Calculated properties

Calculations on tetragonal Au₂Ni₂SnSb (space group I4mm, no. 107) with SevenNet-l3i5 (machine-learned potential) yield a shear modulus (VRH average) of 28.01 GPa, a VRH Young's modulus of 77.61 GPa, a second-order elastic constant C11 of 145.3 GPa, a second-order elastic constant C12 of 83.25 GPa, a second-order elastic constant C13 of 95.66 GPa and a second-order elastic constant C33 of 190.2 GPa.